We ran DFT-r2SCAN on Ti10AuSb5 in I422 and found that its wavelength (dip in reflectance) is 460 nm and its reflectance (dip in reflectance) is 39 %.

We ran r²SCAN+U on CsNiAsO4 in R-3 and found that its energy above hull is 0.0 meV/atom and its density is 4.75 g/cm³.